First-principles data

- GaRu2Ta3 (space group P4/mmm): DFT (PBEsol) second-order elastic constant C33 271.9 GPa, second-order elastic constant C44 70.56 GPa, direction-averaged Drude plasma frequency 4.213 eV, Drude ħω_p (ab-plane component) 4.759 eV, ω_p ∥ c 2.818 eV, mean ρ_0 × λ over crystal directions 12.06 10⁻¹⁶ Ω m²
- ThCr2Si2-type Co2ScSi2: DFT (PBEsol) second-order elastic constant C33 302.6 GPa, second-order elastic constant C44 101.5 GPa, Poisson's ratio (Hill) 0.261, isotropic aggregate V_P 7.414 km s⁻¹, transverse wave speed c_T in a polycrystalline solid 4.215 km s⁻¹, Debye temperature Θ_D from the average sound velocity 589.5 K